At the DFT-r2SCAN level, Sr₄Sb₂S (No. 139) shows a hole effective mass (harmonic mean over directions) of 0.379 m_e, a G_VRH of 19.59 GPa, a VRH Young's modulus of 49.76 GPa, an isotropic Poisson ratio (VRH) of 0.270 and a longitudinal acoustic velocity (polycrystalline average) of 3.939 km/s.
At the DFT-PBEsol level, 6H-silicon carbide (No. 186) (shear strain of +2.25% between the [1-100] and [11-20] directions) shows a hole effective mass (harmonic mean over directions) of 0.681 m_e, a median of the optical transition energies of 7.180 eV, a total energy per atom referenced to zero strain of 3.096 meV atom⁻¹ and a shear stress of 4.231 GPa. Experimentally, unstrained SiC (6H, P63mc) has a hole mass of 1 m_e (single overall value).
At the WC level, Ag₂LiSbS₄ (No. 121) (remark: doubtful: the gap is so narrow that the bands may be inverted) shows a hole effective mass (harmonic mean over directions) of 0.231 m_e.
According to DFT-PBEsol, BaMgS₂ (No. 59) has a hole effective mass (harmonic mean over directions) of 0.564 m_e, a G_VRH of 26.99 GPa, a VRH Young's modulus of 69.31 GPa, an isotropic Poisson ratio (VRH) of 0.284 and a longitudinal acoustic velocity (polycrystalline average) of 4.852 km/s.
According to DFT-PBEsol, Cd₄HgZnTe₆ (No. 156) (remark: doubtful: the gap is so narrow that the bands may be inverted) has a hole effective mass (harmonic mean over directions) of 0.087 m_e.
At the DFT-r2SCAN level, ZnCd₃TeSe₃ (No. 160) shows a hole effective mass (harmonic mean over directions) of 0.241 m_e.
According to rev-vdW-DF2, SnPSe (No. 52) (-3% biaxial strain parallel to (001)) has a hole effective mass (harmonic mean over directions) of 0.548 m_e, a total energy per atom referenced to zero strain of 11.18 meV atom⁻¹ and a half-trace of the in-plane stress tensor (compression negative) of -2.253 GPa.
At the DFT-PBEsol level, MgZn₄STe₄ (No. 119) shows a hole effective mass (harmonic mean over directions) of 0.243 m_e, a G_VRH of 21.45 GPa, a VRH Young's modulus of 56.52 GPa, a stiffness matrix element C11 of 87.67 GPa and a stiffness matrix element C12 of 25.84 GPa.
At the DFT (LDA) level, C3I3N3 (R-3c) (at 4.5 GPa) shows a hole effective mass (harmonic mean over directions) of 1.261 m_e.
According to DFT (LDA), C₃H₆N₈O₆ (No. 2) (under an applied pressure of 1 GPa) (remark: doubtful) has a hole effective mass (harmonic mean over directions) of 4.757 m_e.
According to DFT (LDA), C₆H₄BrNO₂ (No. 2) (under an applied pressure of 1.5 GPa) has a hole effective mass (harmonic mean over directions) of 2.675 m_e.
According to DFT-PBEsol, Tl₄CdHgSi₂Se₈ (No. 111) (fixed Tl₄CdHgSi₂Te₈ cell) has a hole effective mass (harmonic mean over directions) of 1.014 m_e and a median of the optical transition energies of 3.769 eV.
According to DFT-r2SCAN, MnNiTe₂O₈ (No. 164) (remark: doubtful) has a hole effective mass (harmonic mean over directions) of 0.772 m_e.
According to DFT (LDA), carbon dioxide (No. 64) (under an applied pressure of 1 GPa) has a hole effective mass (harmonic mean over directions) of 2.071 m_e.
At the rVV10 level, C3H6N8 (P-1) (+2% biaxial strain in the (001) plane) (remark: doubtful) shows a hole effective mass (harmonic mean over directions) of 3.021 m_e.
At the DFT-r2SCAN level, AgAlSiTe₄ (No. 82) (uniaxial [001] strain of +0.8%) shows a hole effective mass (harmonic mean over directions) of 0.333 m_e, a total energy per atom referenced to zero strain of 0.165 meV atom⁻¹ and a tension-positive uniaxial stress of 0.221 GPa.